First-principles data

Within PBEsol, Mg$_{2}$CdZnTe$_{4}$ (space group P3m1, #156) (P3m1 ordered phase, 30% dissimilar pairs) is found to have an energy difference ΔE with respect to the P3m1 arrangement having 20% dissimilar-atom pairs of 1.137 meV per atom.
Within PBE, Mg2CdZnO4 (space group P3m1) (P3m1 order with 30% unlike pairs) is found to have an energy difference ΔE with respect to the P3m1 arrangement having 20% dissimilar-atom pairs of 2.956 meV per atom.
Within PET-OMat-S (machine-learned potential), Nb$_{2}$S$_{3}$Se (space group P-6m2, #187) (P3m1 ordered phase, 15% dissimilar pairs) (remark: doubtful: it includes the strain energy of another functional's geometry) is found to have an energy difference ΔE with respect to the P3m1 arrangement having 20% dissimilar-atom pairs of 4.795 meV per atom.
Within MACE-MPA-0 (machine-learned potential), InGaSc$_{2}$N$_{4}$ (space group P3m1, #156) (P3m1 ordered phase, 10% dissimilar pairs) is found to have an energy difference ΔE with respect to the P3m1 arrangement having 20% dissimilar-atom pairs of -22.32 meV per atom.
Within PBEsol, Cd$_{2}$Hg$_{3}$ZnTe$_{6}$ (space group P3m1, #156) (P3m1 ordered phase, 40% dissimilar pairs) is found to have an energy difference ΔE with respect to the P3m1 arrangement having 20% dissimilar-atom pairs of 0.884 meV per atom.
Mo$_{2}$S$_{3}$Te (space group P-6m2, #187) (P3m1 ordered phase, 15% dissimilar pairs) was studied in MACE-MPA-0+D3(BJ) (machine-learned potential), where its energy difference ΔE with respect to the P3m1 arrangement having 20% dissimilar-atom pairs equals -1.755 meV per atom.